First-principles data

Compound, Symmetry, Case, Method, Remark, Result
4H-silicon carbide, -, "C_i-Ti_Si complex, 4H polytype, charge -1, Cs symmetry, atom: the defect's C, with 1 C, 1 Si and 1 Ti as neighbours", DFT (r2SCAN), -, "on-site force constant (stiffest axis, with all other atoms held) 68.0 eV/Å²; on-site force constant (middle axis, with all other atoms held) 21.0 eV/Å²; on-site force constant (softest axis, with all other atoms held) 4.76 eV/Å²"
clean (100) facet of TiC, -, "ordered monolayer of the amine C8H19N (R-NH2 → RNH2*, R = octyl), molecules packed at 3.57 per nm², 1 to a cell", optB88-vdW on rev-vdW-DF2 geometries, not checked against measurements, "reaction energy per molecule (from the uncoated surface and the gas, negative if favourable) -1.77 eV"
orthorhombic molybdenum mononitride, "Pnma, #62", "vacancy-mediated indium diffusion, replacing molybdenum, paired with a molybdenum vacancy, with b < c < a", optB86b-vdW on r²SCAN geometries, "not checked against measurements; the perfect host can distort, which makes this less sure; a structure wasn't relaxed in its final electronic state", solute-vacancy binding energy (positive if they attract) 0.86 eV
the reaction Ir(CH2CHCHCH2)(Cp)* → Ir(CH2CHCCH2)(Cp)* + H* on Ir(211) precovered with 5.5 H per nm², -, 1.82 nm² cell, rev-vdW-DF2, this method missed its lab check on clean surfaces' barriers, activation barrier from the adsorbed reactant 0.84 eV; energy of the transition state relative to the gas-phase reactant -2.48 eV
OH-terminated amorphous Ta2O5 (4.7 OH nm⁻²), -, "N atom (in C4H14N2OZr; bonded to 2 C and Zr; accepting an H bond from O) of the adsorbed product of the step O-Zr(NMe2)3* + H2O → O-Zr(NMe2)2(OH)* + HNMe2 (earlier: Zr(NMe2)4 binds at O-H and loses NMe2 as HNMe2), adsorption density 0.79 nm⁻²", PBEsol ΔSCF on r²SCAN+rVV10 geometries, "its lab check passed, but had no case like this; one small patch, and a learned potential made the glass; the surface is metastable, as it has a lower form; one NMe2 had taken a further hydrogen beforehand, which the equation doesn't show; the product may have lower forms", "core-level N 1s binding energy (from the vacuum level of the adsorbate-free surface, calibrated to one measured line) 403.12 eV"
amorphous In-Ga mixed oxide with a molar In-to-Ga ratio of 1:2, -, "O atom (neighbours Ga at 1.82 Å (which has 4 O), In at 2.13 Å (5 O), In at 2.15 Å (6 O)), undefected host, quenched structure no. 2, broadening width 1 eV, energies corrected to reproduce the experimental peak in ZnO", r²SCAN with half a core hole, such values missed their lab check; a learned potential made the glass, onset of the O K-edge absorption (where the cross-section reaches 0.25 Mb) 531.93 eV; centroid of the O K-edge absorption (over 528 to 548 eV) 538.86 eV; peak energy of the O K-edge absorption (1st of 2 peaks) 533.6 eV; peak energy of the O K-edge absorption (2nd of 2 peaks) 540.2 eV
the gas-phase dissociative electron attachment e⁻ + Al(CH2SiMe3)Cl2 → Al(CH2SiMe3)Cl + Cl⁻, -, -, CCSD(T)//ωB97X-D3(BJ), not checked against measurements, thermochemical threshold energy at 0 K 1.58 eV
Rh(cyclo-CCHCHCHCH)(CO)2* → Rh(CO)2* + cyclo-CCHCHCHCH* on Rh(100), -, -, harmonic transition-state theory on RPBE//rev-vdW-DF2, -, "log10 of the backward rate constant in s⁻¹ (300 °C, per site at unit coverages) 10.7"
ligand redistribution ReF6(g) + AlI3(g) → ReF5I(g) + AlFI2(g), -, -, transition-state theory with Eckart tunneling on ωB97M-V//ωB97X-D3(BJ), "not checked against measurements; overstated, as the saddle lies below the reactants; strong spin-orbit coupling is left out", "log10 of the rate constant in cm³ molecule⁻¹ s⁻¹ (100 °C, high-pressure limit) -16.1; log10 of the rate constant in cm³ molecule⁻¹ s⁻¹ (200 °C, high-pressure limit) -16.0; log10 of the rate constant in cm³ molecule⁻¹ s⁻¹ (300 °C, high-pressure limit) -15.9; log10 of the rate constant in cm³ molecule⁻¹ s⁻¹ (400 °C, high-pressure limit) -15.8"
H-terminated Ge(100)-(2×1) with one H per dimer atom, -, "reaction Ge-H* + ZnEt2 → Ge-Et* + ZnHEt (ligand's swap with surface hydrogen), A = 1.28 nm² per surface cell", transition-state theory on ωB97M-V//r²SCAN+rVV10, not checked against measurements, "log10 of the rate constant of crossing the barrier in s⁻¹ (from the adsorbed state, 100 °C) -10.2; log10 of the rate constant of crossing the barrier in s⁻¹ (from the adsorbed state, 200 °C) -5.5; log10 of the rate constant of crossing the barrier in s⁻¹ (from the adsorbed state, 300 °C) -2.5; log10 of the rate constant of crossing the barrier in s⁻¹ (from the adsorbed state, 400 °C) -0.3"
"α-cristobalite SiO2(101), reconstructed and bearing NH2, with 1.2 HF nm⁻² adsorbed", -, surface area of 1.63 nm² per cell, r²SCAN+rVV10, "the surface is metastable, as it has a lower form", mean Bader charge (added H bonded to 1 N) 0.34 e; mean H-N bond length (added H bonded to 1 N) 1.013 Å
wurtzite aluminum nitride, "P6_3mc, #186", "Ti_Al-Li_Al complex, charge +1, spin 1, about C1 symmetry, nucleus: Al with 4 N at 1.86 to 1.89 Å, 1.89 Å from the atom with the most spin", hybrid DFT (HSE06), the ground state is unsure, net spin on the atom (in its Voronoi cell) -0.002 electrons; net s spin on the atom (in its PAW sphere) -0.003 electrons; net p spin on the atom (in its PAW sphere) -0.005 electrons; net d spin on the atom (in its PAW sphere) 0.004 electrons